First-principles data

The (110) surface of zinc-blende CdTe (F-43m) (11.7 Å film) was studied in HSE06, where its calculated E_gap equals 2.01 eV. Measurements on bulk CdTe (zincblende, F-43m) find a band gap of 1.4 eV.

Within SCAN, substitutional gallium on the aluminum site (GaAl) (next to 6 Al and 6 Ta) in Al2C4Ta3Ti3 (P3m1, #156) (1-in-8 replacement) (remark: doubtful: it includes the strain energy of another functional's geometry) is found to have a substitution energy of 0.05 eV.

Within PBE, ordered Ge0.4Si0.6 (Cm, #8) is found to have an atomic volume of 21.7 Å3/atom.

The (100) surface of Hf5NbN6 (C2/m) (14.2 Å film) was studied in LDA (remark: doubtful: it includes the strain energy of another functional's geometry), where its surface energy per unit area equals 3.32 J/m².

Within PBEsol, FeB-type SiTi (100) (13.1 Å thick) (remark: doubtful: it includes the strain energy of another functional's geometry) is found to have a surface energy per unit area of 2.54 J/m².

In2MgSe4 (R-3m, #166) was studied in CHGNet 0.3.0+D3(BJ) (machine-learned potential), where its atomic volume equals 26.6 Å3/atom.

Na2GeS3 (Cmc21) was studied in PBE, where its formation energy equals -0.84 eV atom⁻¹.

Within r2SCAN, ordered ScTa0.5Nb0.5N2O (Amm2, #38) is found to have an average distance between Ta and its 5 nearest neighbours of 2.009 angstrom.

Within PBEsol, a neutral Sc vacancy (site 1 of 2) in Sc3AlN4 (R-3m) (32-atom cell, from the pure elements) is found to have a defect formation enthalpy ΔHf of 9.86 eV.

rutile GeO2 (100) (P4_2/mnm, #136) (6.6 Å thick) was studied in TPSS, where its E_vac − E_CBM equals 5.85 eV.

A neutral phosphorus monovacancy (VP) (next to 3 Al and 1 In) in Al2AsInP2 (P3m1, #156) (24-site supercell) was studied in PBE, where its calculated energy gap between occupied and unoccupied states equals 0.000 eV.

AsIn3PSb (010) (Cm, #8) (4.4 Å thick) was studied in PBEsol, where its E_vac − E_CBM equals 3.64 eV.

CdMgO3Zn (Cm, #8) was studied in SevenNet-0 (machine-learned potential), where its atomic volume equals 13.7 Å3/atom.

The neutral aluminum self-interstitial (Al(i)) in ordered AlSb0.5P0.1As0.4 (P1, #1) (40-atom host supercell, chemical potentials taken from the elemental phases) was studied in PBEsol, where its defect formation enthalpy ΔHf equals 2.13 eV.

Within PBEsol, a neutral aluminum monovacancy (VAl) (next to 8 Al, 2 Nb and 2 Ti) in Al6NbTi (C2/m, #12) (24-atom host supercell, chemical potentials taken from the elemental phases) is found to have a defect formation enthalpy ΔHf of 2.54 eV.

Ga5PN3As (Cm) was studied in PBE+D3(BJ) (remark: doubtful: it includes the strain energy of another functional's geometry), where its ΔE_mix vs. Cm Ga5P4As and Cm Ga5N4As equals 73.76 meV per atom.

Substitutional copper on the magnesium site (CuMg) (site 3 of 3) in Mg5O6Zn (Cmmm, #65) (1-in-20 replacement) was studied in PBEsol, where its a-axis lattice constant equals 4.210 angstrom, its b equals 12.61 angstrom, its c-axis length equals 4.255 angstrom, its average distance from the dopant site to its 6 nearest neighbors equals 2.130 angstrom and its relative change in volume per atom equals 0.081 %.

The (11-20) surface of Hg2Zn3S5 (R3m) (5.9 Å film) was studied in r2SCAN, where its calculated minimum vertical band gap equals 2.142 eV.

Fe2TeO6 (P42/mnm) was studied in PBE (remark: not the ground state), where its net magnetization equals 0.66 μ_B/atom.

Within PBEsol, AlAs3GaIn (P1, #1) is found to have an effective mass of electrons of 0.04 m₀.

Within PBEsol, Pd3PtSe4S4 (P-1) is found to have an atomic volume of 20.6 Å3/atom.

Within MS2, ordered Cs0.5K0.5 (P4/mmm, #123) (remark: doubtful: it relaxed to a cell whose proportions differ from the given one's by over 8%) is found to have a density of states within about 0.2 eV of the Fermi energy of 0.982 states/eV per atom and a mean Fermi speed of 5.168 10⁵ m/s.

Within PET-OMat-S+D3(BJ) (machine-learned potential), Mg2SnGeN4 (Pc) is found to have a θD from elastic constants of 536.8 K.

Within PBE, substitutional phosphorus on the nitrogen site (PN) in delta-NW (1-in-18 replacement) is found to have a density of states within about 0.4 eV of the Fermi energy of 0.491 states/eV per atom.